Relaxed structures from a DFT study of the aqueous cleavage of the Ge-Si bond of Ge(SiH3)(OH)2-SiH3 (a cluster model of SiGe) by OH⁻; 6 further explicit waters

They can include metastable forms and fragments. Learned potentials proposed many of the starting structures.

The reactants' complex (1 Ge, 21 H, 9 O and 2 Si atoms, charge -1, singlet), relaxed in B3LYP-D4 in a continuum of water:
33
pbc="F F F"
O 0.901 0.822 0.443
Ge 1.121 -0.899 0.792
O -0.457 -1.78 0.395
Si 2.8 -1.788 -0.692
Si 1.324 -1.275 3.158
O 0.089 1.257 -1.955
O -3.563 -0.099 -1.053
O -1.271 1.995 1.392
O -2.339 2.431 -1.24
O -1.2 -1.098 -2.21
O 3.153 2.212 0.379
O -2.579 -0.454 1.546
H 0.823 1.563 -2.507
H -0.698 -1.655 -0.551
H 4.088 -1.073 -0.488
H 2.367 -1.592 -2.101
H 3.021 -3.24 -0.458
H 2.555 -0.617 3.668
H 1.399 -2.728 3.466
H 0.146 -0.696 3.856
H 0.472 1.096 -1.014
H -2.835 -0.531 -1.55
H -3.32 -0.251 -0.109
H -1.697 2.28 0.556
H -0.419 1.556 1.079
H -2.866 1.6 -1.21
H -1.47 2.135 -1.594
H -1.001 -1.607 -3.01
H -0.67 -0.26 -2.27
H 2.307 1.667 0.412
H 3.828 1.592 0.068
H -2.174 0.445 1.598
H -1.835 -1.008 1.204

The products' complex (1 Ge, 21 H, 9 O and 2 Si atoms, charge -1, singlet), relaxed in B3LYP-D4 in a continuum of water:
33
pbc="F F F"
O 0.137 -1.478 -0.836
Ge 0.78 0.246 -0.78
O 1.652 0.405 0.799
Si 2.406 0.629 -2.498
Si 3.214 -2.53 1.534
O -0.664 1.223 -0.813
O -1.781 1.774 1.471
O -0.552 3.214 -2.554
O -2.831 0.081 -1.785
O -1.46 -2.043 1.366
O -3.584 -0.279 0.862
O -0.195 -0.041 2.833
H 3.895 -3.805 1.88
H 1.051 0.23 1.564
H 3.504 -0.361 -2.369
H 1.756 0.484 -3.823
H 2.951 2.001 -2.355
H 4.101 -1.4 1.897
H 2.943 -2.516 0.076
H 1.941 -2.446 2.287
H -1.319 1.623 0.578
H -3.094 0.501 1.204
H -1.906 2.73 1.56
H -0.577 2.472 -1.876
H 0.086 3.849 -2.2
H -1.983 0.525 -1.463
H -3.322 0.777 -2.245
H -0.619 -0.832 2.422
H -0.901 -1.899 0.567
H -3.454 -0.201 -0.113
H -2.266 -1.5 1.197
H -0.76 0.7 2.515
H 0.851 -2.132 -0.901

An intermediate (1 Ge, 21 H, 9 O and 2 Si atoms, charge -1, singlet), relaxed in B3LYP-D4 in a continuum of water:
33
pbc="F F F"
O 1.406 1.24 -0.258
Ge 0.746 -0.674 -0.7
O -0.923 0.076 -0.899
Si 2.131 -0.644 -2.66
Si 1.363 -1.515 1.464
O -1.946 -3.411 0.539
O -0.184 -2.388 -1.155
O -2.707 -0.768 0.965
O -1.479 2.977 -0.609
O -1.597 0.539 3.068
O 0.936 3.134 -2.043
O -0.016 2.415 1.706
H 2.344 1.21 -0.016
H -0.928 1.047 -0.797
H 2.254 -1.979 -3.307
H 1.533 0.296 -3.648
H 3.497 -0.157 -2.332
H 2.238 -0.583 2.224
H 2.094 -2.801 1.293
H 0.15 -1.788 2.276
H -1.449 -3.79 1.278
H -1.246 -3.058 -0.093
H 0.473 -3.071 -1.356
H -2.535 -1.738 0.952
H -2.093 -0.431 0.262
H -1.066 2.895 0.281
H -0.715 3.167 -1.198
H -2.04 0.024 2.342
H -2.314 1.016 3.511
H 0.878 2.713 -2.913
H 1.178 2.392 -1.408
H -0.535 1.728 2.181
H 0.551 1.927 1.048

An intermediate (1 Ge, 21 H, 9 O and 2 Si atoms, charge -1, singlet), relaxed in B3LYP-D4 in a continuum of water:
33
pbc="F F F"
O 1.373 1.425 -1.555
Ge 0.733 1.128 0.094
O 1.775 -0.188 0.75
Si 0.754 3.163 1.347
Si -2.91 2.955 -0.26
O -0.912 0.376 -0.041
O 0.739 -3.543 -0.174
O 2.84 -1.924 -1.128
O -0.946 -1.872 -1.655
O 1.119 -0.867 -3.08
O 0.519 -2.127 2.232
O -1.93 -1.012 2.078
H 1.291 0.634 -2.144
H 1.311 -0.827 1.348
H 2.151 3.451 1.756
H 0.231 4.254 0.494
H -0.099 2.968 2.541
H -3.058 3.856 0.964
H -4.399 2.806 -0.567
H -2.616 4.059 -1.271
H -1.598 1.129 -0.156
H 0.649 -3.158 0.725
H 1.539 -3.096 -0.536
H 2.394 -1.619 -1.945
H 2.551 -1.262 -0.456
H -0.427 -2.516 -1.115
H -1.018 -1.075 -1.079
H 0.989 -0.857 -4.04
H 0.299 -1.271 -2.685
H 0.817 -2.373 3.12
H -0.406 -1.78 2.33
H -2.152 -0.383 2.781
H -1.602 -0.453 1.328
